crystal & space group & functional & remark & mixing energy relative to GeSi3O8 and SnSi3O8 in the P2/m structure [meV atom⁻¹] \\
\hline
SnGeSi6O16 & C2/m & r2SCAN meta-GGA & doubtful: it includes the strain energy of another functional's geometry & 5.993 \\